| Crystal | Symmetry | System | Functional | Result | experimental value |
|---|---|---|---|---|---|
| monoclinic Li6FeCr(CO3)2(PO4)2 | Pm, no. 6 | - | r²SCAN+U | density ρ 2.85 g/cm3; energy relative to competing phases 90 meV atom⁻¹ | - |
| monoclinic NiTi2NbN5 | Cm, no. 8 | - | r²SCAN | computed energy band gap 0.29 eV | - |
| orthorhombic Ti4B2N | Pmn21, no. 31 | - | r²SCAN | modulus of elasticity in shear 167 GPa; Young's modulus 395 GPa | - |
| monoclinic AgSbO3 | C2/m, no. 12 | - | r²SCANh | net magnetic moment μ 0.00 μ_B/atom | - |
| trigonal GeS2 | P3121, no. 152 | - | r²SCAN | ΔEf -0.30 eV atom⁻¹ | GeS2 (phase not stated): formation enthalpy = -125.4 kJ/mol (298 K) |
| Rb4SeS3 | Cmmm | - | r²SCAN+rVV10 | modulus of elasticity in shear 5 GPa; Young's modulus 13 GPa | - |
| monoclinic Cu4VO4 | P21/c, no. 14 | - | r²SCAN+U | density ρ 5.94 g/cm3; energy relative to competing phases 31 meV atom⁻¹ | - |
| tetragonal YCo3Si | P4/nmm, no. 129 | - | r²SCAN | density ρ 6.47 g/cm3; energy relative to competing phases 46 meV atom⁻¹; crystal binding energy relative to isolated atoms 4.98 eV atom⁻¹; electronic density of states at the Fermi level N(EF) 0.59 per eV per atom | - |
| monoclinic Tl2HgCd3Te5 | Cm, no. 8 | - | r²SCAN+rVV10 | ΔEf -0.38 eV atom⁻¹ | - |
| RbCuCoO2 | P21 | - | r²SCAN+U | site magnetic moment (max.) 2.45 μB; spontaneous magnetization 0.00 T; energetic preference for ferromagnetism over the lowest-lying alternative ordering -55.3 meV per magnetic atom | - |
| monoclinic La2HfO5 | P21/c, no. 14 | - | r²SCAN | ΔEf -3.78 eV atom⁻¹ | - |
| hexagonal Zr2NiAs2 | P63/mmc, no. 194 | - | r²SCAN | modulus of elasticity in shear 73 GPa; Young's modulus 189 GPa | - |
| rhombohedral BiNi2ScO6 | R3, no. 146 | - | r²SCAN+U | cell volume per atom 11.4 Å^3/atom | - |
| cubic Fe7Al | Im-3m, no. 229 | (310) slab | r²SCAN | surface energy σ 2.48 J/m^2 | - |
| trigonal CuGaP | P3, no. 143 | - | r²SCAN+rVV10 | computed energy band gap 0.00 eV | - |
| Pt3CuGe4 | Pm | - | r²SCAN+rVV10 | net magnetic moment μ 0.00 μ_B/atom | - |